{"formula": "Zr2Gd3B10", "sg": "P6/mmm", "xc": "PBE", "density [g/cm³]": 7.35, "cohesive energy [eV/atom]": 6.43, "states at Fermi level [per eV per atom]": 0.27}
{"formula": "CrNiO3", "sg": "R3c", "xc": "r²SCAN+rVV10", "density [g/cm³]": 5.71, "energy above competing phases [meV/atom]": 21, "cohesive energy [eV/atom]": 5.25}